Computed values

r2SCAN predicts that TiNi4P2 (space group P4_2/mnm, no. 136) has a cell parameter a of 6.778 angstrom and a c-axis length of 3.510 angstrom.
HSE06 gives AgGaTe2 (space group P2_1/c, no. 14) a cell parameter a of 8.394 angstrom, a cell parameter along the b axis of 8.428 angstrom, a c-axis length of 7.573 angstrom, a calculated density of 5.889 g cm⁻³, a mean nearest-neighbour (NN) spacing of 2.678 angstrom and a lattice angle β of the conventional cell of 114.3 deg. Experiment gives AgGaTe2 (chalcopyrite, I-42d) a density of 6.05 g/cm³ (X-ray).
HSE06 gives KFeCl4 (space group P2_1/c, no. 14) a cell parameter a of 7.373 angstrom, a cell parameter along the b axis of 10.28 angstrom, a c-axis length of 12.41 angstrom, a calculated density of 2.080 g cm⁻³, a mean nearest-neighbour (NN) spacing of 2.389 angstrom and a lattice angle β of the conventional cell of 126.5 deg.
PBEsol gives an I dopant on a Se site in NpSbSe (space group P4/nmm, no. 129) (1 in 8) a cell parameter a of 4.132 angstrom, a c-axis length of 8.511 angstrom, a mean dopant–neighbour distance over the 5 closest atoms of 3.073 angstrom and a volume change per atom of 2.208 %.
r2SCAN predicts that Y8CSe3S4 (space group R-3m, no. 166) has a cell parameter a of 7.931 angstrom and a c-axis length of 19.17 angstrom.
PBEsol gives Ti substituting for Np in NpH2 (space group Fm-3m) (1 in 8) (remark: not the ground state) a cell parameter a of 5.046 angstrom, a mean dopant–neighbour distance over the 8 closest atoms of 1.970 angstrom and a volume change per atom of -5.449 %.
PBEsol predicts that a Lu dopant on a Sc site in BaSc2Ni9 (space group R-3m, no. 166) (25% Lu) has a cell parameter a of 4.918 angstrom, a c-axis length of 23.60 angstrom, a mean dopant–neighbour distance over the 16 closest atoms of 2.917 angstrom and a volume change per atom of 0.925 %.
r2SCAN+D3(BJ) predicts that Bi substituting for Se in Au2SeCl2 (space group P-1) (25% Bi) has a cell parameter a of 3.793 angstrom, a cell parameter along the b axis of 7.248 angstrom, a c-axis length of 8.847 angstrom, a mean dopant–neighbour distance over the 4 closest atoms of 2.812 angstrom and a volume change per atom of 1.088 %.
r2SCAN predicts that KTlCu2Cl4 (space group I222, no. 23) has a cell parameter a of 7.448 angstrom, a cell parameter along the b axis of 7.453 angstrom, a c-axis length of 7.634 angstrom, a calculated density of 4.015 g cm⁻³, a mean nearest-neighbour (NN) spacing of 2.385 angstrom and a minimum interatomic distance of 2.124 angstrom.
r2SCAN predicts that Ruddlesden-Popper Sr3Mn2O7 (remark: not the ground state) has a cell parameter a of 3.802 angstrom and a c-axis length of 20.03 angstrom.
r2SCAN+D3(BJ) gives SbAsTe3 (space group Pnma, no. 62) a cell parameter a of 10.24 angstrom, a cell parameter along the b axis of 4.131 angstrom and a c-axis length of 14.88 angstrom.
PBEsol gives a Bi dopant on a Se site (next to 3 Li, 2 Mn and 1 Sc) in Li2ScMnSe4 (space group P2/m, no. 10) (1 in 16) a cell parameter a of 6.461 angstrom, a cell parameter along the b axis of 3.760 angstrom, a c-axis length of 6.721 angstrom, a mean dopant–neighbour distance over the 6 closest atoms of 2.875 angstrom and a volume change per atom of 1.853 %.